Computed values

[GGA-PBEsol] rhombohedral ordered Ba0.5Sr0.5ICl (R3m): mean atomic volume = 36.9 Å^3/atom